DFT results

Si(111), with one H on each top Si atom, after 5.2 exchanges per nm² of H for F, one impact of a neutral 25 eV Ar atom, incident along the normal, aimed at a point 0.1 Å from the highest Si atom, on a line that passes 0.10 Å from H 1.5 Å above the top and 0.10 Å from Si at the top, slab at 0 K, depths below the host's highest atom, negative above it / r2SCAN molecular dynamics (remark: one trajectory, not a mean) / kinetic energy carried by the projectile 35.3 fs into the trajectory: 8.49 eV / kinetic energy carried by the projectile 46.9 fs into the trajectory: 3.54 eV / kinetic energy carried by the projectile 114.7 fs into the trajectory: 0.01 eV / kinetic energy carried by the projectile 195.7 fs into the trajectory: 0.44 eV / kinetic energy carried by the projectile 249.7 fs into the trajectory: 1.70 eV / kinetic energy carried by the projectile 291.7 fs into the trajectory: 1.85 eV
α-cristobalite SiO2(101) with 4.9 OCH3 per nm², one impact of a neutral 25 eV Ar atom, incident along the normal, on a line that passes 2.00 Å from H 1.9 Å above the top and 1.51 Å from H 0.6 Å above the top, slab at 0 K, depths below the host's highest atom, negative above it / r2SCAN molecular dynamics (remark: the total energy wasn't well conserved; one trajectory, not a mean) / kinetic energy carried by the projectile 37.5 fs into the trajectory: 20.02 eV / kinetic energy carried by the projectile 44 fs into the trajectory: 19.09 eV / kinetic energy carried by the projectile 66.1 fs into the trajectory: 12.20 eV / kinetic energy carried by the projectile 93 fs into the trajectory: 7.53 eV / kinetic energy carried by the projectile 103.2 fs into the trajectory: 2.13 eV / kinetic energy carried by the projectile 171.6 fs into the trajectory: 1.03 eV
pristine ($\bar{1}$11) facet of m-HfO$_2$, one impact of a neutral 25 eV He atom, θ = 0° from the surface normal, impact parameter b = 0.80 Å (O, depth 1.2 Å) and 1.59 Å (Hf, depth 1.2 Å), T$_{slab}$ = 0 K, depth = 0 at the topmost host atom, negative above / r2SCAN molecular dynamics (remark: the total energy wasn't well conserved; one trajectory, not a mean) / kinetic energy carried by the projectile 0.4 fs into the trajectory: 25.00 eV / kinetic energy carried by the projectile 2.2 fs into the trajectory: 24.96 eV / kinetic energy carried by the projectile 4.1 fs into the trajectory: 24.66 eV / kinetic energy carried by the projectile 6 fs into the trajectory: 22.58 eV / kinetic energy carried by the projectile 8.1 fs into the trajectory: 15.22 eV / kinetic energy carried by the projectile 10.7 fs into the trajectory: 13.92 eV
restructured amorphous Si$_3$N$_4$ with fluorine and NH, one impact of a neutral 50 eV Ar atom, angle of incidence 30° (normal = 0°), 0.63 Å from N 1.0 Å below the top and 1.27 Å from H 0.8 Å below the top, 0 K, depth below the topmost host atom, negative for positions above it / r2SCAN molecular dynamics (remark: one trajectory, not a mean; a learned potential made the glass) / kinetic energy carried by the projectile 24.2 fs into the trajectory: 29.60 eV / kinetic energy carried by the projectile 28 fs into the trajectory: 21.55 eV / kinetic energy carried by the projectile 51.1 fs into the trajectory: 2.46 eV / kinetic energy carried by the projectile 89.9 fs into the trajectory: 1.71 eV / kinetic energy carried by the projectile 110.1 fs into the trajectory: 2.08 eV / kinetic energy carried by the projectile 146.5 fs into the trajectory: 2.44 eV